Hf2Fe3Si (P63/mmc) | r²SCAN | DOS at the Fermi level 0.35 per eV per atom
CaMnSiO$_{4}$ (Cmcm) | r2SCAN+U | c-axis electron effective mass 0.43 m₀ | electron m* (∥ b) 0.47 m₀ | m$_{e}$* along a 0.48 m₀
Y$_{3}$IrIn$_{5}$ (P$\bar{6}$2m) | r²SCAN | imaginary part of the interband dielectric function at 0.5 eV 41 | imaginary part of the interband dielectric function at 0.75 eV 29 | imaginary part of the interband dielectric function at 1 eV 23 | imaginary part of the interband dielectric function at 1.25 eV 18 | imaginary part of the interband dielectric function at 1.5 eV 17 | imaginary part of the interband dielectric function at 2 eV 20
Ru$_{2}$GeSb (Pmc2$_{1}$) | r²SCAN | ΔH$_{f}$ -0.2 eV atom⁻¹
Pt$_{2}$SnSb (P$\bar{6}$m2) | r²SCAN | second-order elastic constant C$_{11}$ 190 GPa | second-order elastic constant C$_{12}$ 128 GPa | second-order elastic constant C$_{13}$ 97.5 GPa | second-order elastic constant C$_{33}$ 273 GPa | second-order elastic constant C$_{44}$ 44.7 GPa
V$_{2}$Ru$_{3}$Si (Cmmm) | r²SCAN | bulk modulus K 262 GPa
Y6Ge2BiSe3 (C2/m) | r2SCAN+rVV10 | energy width ΔE of the hyperbolic window 0.00 eV | average imaginary part of the interband relative permittivity (800–2500 nm) 4.5
BiMnSe2Br (Pnma) | HSE | theoretical band gap E$_{g}$ 2.2 eV
Ba$_{2}$AuZrTe$_{5}$ (Cmc2$_{1}$) | r2SCAN+rVV10 | electric field gradient V$_{zz}$ at Zr -4.35 ×10²¹ V/m² | Zr-site field-gradient asymmetry parameter 0.17 | absolute value of the nuclear quadrupole coupling constant of zirconium 18.5 MHz | frequency of the uppermost Zr NQR line 5.52 MHz
MoRhPt$_{2}$ (Pmm2) | r²SCAN | dip position in the reflection spectrum 630 nm | dip reflectivity R$_{dip}$ 68 %
Hf$_{2}$ZrNi (P4/mmm) | r²SCAN | electric field gradient V$_{zz}$ at Hf 6.39 ×10²¹ V/m² | Hf-site field-gradient asymmetry parameter 0.00 | absolute value of the nuclear quadrupole coupling constant of hafnium 521 MHz | frequency of the uppermost Hf NQR line 112 MHz | electric field gradient V$_{zz}$ at Zr 1.56 ×10²¹ V/m² | Zr-site field-gradient asymmetry parameter 0.00
MgInVS$_{4}$ (Imma) | r²SCAN | absolute value of the nuclear quadrupole coupling constant of indium 134 MHz | frequency of the uppermost In NQR line 22.3 MHz | electric field gradient V$_{zz}$ at V -7.72 ×10²¹ V/m² | V-site field-gradient asymmetry parameter 0.32 | absolute value of the nuclear quadrupole coupling constant of vanadium 9.71 MHz | frequency of the uppermost V NQR line 2.06 MHz
La$_{2}$NiIr$_{4}$As$_{3}$ (P$\bar{4}$m2) | r²SCAN | second-order elastic constant C$_{11}$ 251 GPa | second-order elastic constant C$_{12}$ 125 GPa | second-order elastic constant C$_{13}$ 130 GPa | second-order elastic constant C$_{33}$ 278 GPa | second-order elastic constant C$_{44}$ 78.3 GPa | second-order elastic constant C$_{66}$ 70.9 GPa
Bi$_{2}$MgCrO$_{6}$ (P$\bar{1}$) | r2SCAN+U | electron occupation of the 6s subshell per bismuth atom 1.8 | centre of gravity of the occupied Bi 6s states with respect to the Fermi energy -9.15 eV | electron occupation of the 6p subshell per bismuth atom 1.3 | centre of gravity of the occupied Bi 6p states with respect to the Fermi energy -4.51 eV | electron occupation of the 3d subshell per chromium atom 3.9 | centre of gravity of the occupied Cr 3d states with respect to the Fermi energy -3.44 eV
Ba$_{5}$RhBi$_{2}$ (Pbam) | r2SCAN+rVV10 | mean net atomic charge of Ba from Bader analysis 1.10 e | mean net atomic charge of Rh from Bader analysis -1.90 e | mean net atomic charge of Bi from Bader analysis -1.81 e
Ca$_{2}$PbI$_{6}$ (R$\bar{3}$m) | r2SCAN + spin-orbit coupling | spin-splitting energy ΔE (VB) 0.00 meV | coefficient α of the SOC-induced valence-band spin splitting 0.00 eV Å | spin splitting of the conduction band 0.00 meV | spin-splitting strength α in the conduction band 0.00 eV Å
Pd$_{3}$AgHg$_{2}$ (Cmmm) | r²SCAN | ⟨V$_{Bader}$⟩(Pd) 16.6 Å^3 | ⟨V$_{Bader}$⟩(Ag) 16.0 Å^3 | ⟨V$_{Bader}$⟩(Hg) 18.1 Å^3
Pt$_{5}$Al$_{2}$Ge (Pbam) | r²SCAN | electron occupation of the 4p subshell per germanium atom 2.8 | centre of gravity of the occupied Ge 4p states with respect to the Fermi energy -5.63 eV
La$_{5}$RhAg$_{4}$ (P4/mmm) | r²SCAN | shortest La–Rh bond length 3.12 Å | shortest La–Ag bond length 3.27 Å
CsFeF$_{4}$ (Pmma) | r2SCAN+U | hole effective mass along [010] 3.0 m₀ | hole effective mass along the a axis 5.1 m₀ | hole effective mass along the c axis 34 m₀
Yb$_{5}$Au$_{3}$ (I4/mcm) | r²SCAN | plasma frequency ω$_{p}$ 2.21 eV | root mean square (RMS) electron velocity on the Fermi surface 2.36 ×10⁵ m/s | ρ·λ 26.3 ×10⁻¹⁶ Ω m² | ħω_p,min 2.01 eV | Drude plasma energy (maximum over directions) 2.30 eV | ρ$_{0λ}$ along the best axis 24.5 ×10⁻¹⁶ Ω m²
LiCdNbO$_{4}$ (Cmcm) | r²SCAN | ⟨V$_{Bader}$⟩(Li) 3.3 Å^3 | ⟨V$_{Bader}$⟩(Cd) 14.1 Å^3 | ⟨V$_{Bader}$⟩(Nb) 11.6 Å^3 | ⟨V$_{Bader}$⟩(O) 15.8 Å^3
niobium dioxide (C2/m) | r²SCAN | real part ε$_{1}$ of the complex permittivity for 633 nm light 6.7 | imaginary part of the relative permittivity at 633 nm 5.6
PdAuZnIn (F$\bar{4}$3m) | r²SCAN | N_4d(E$_{F}$) of Pd in states/(eV·Pd atom) 0.19 | N_5d(E$_{F}$) of Au in states/(eV·Au atom) 0.070 | N_3d(E$_{F}$) of Zn in states/(eV·Zn atom) 0.006 | N_5s(E$_{F}$) of In in states/(eV·In atom) 0.086 | N_5p(E$_{F}$) of In in states/(eV·In atom) 0.39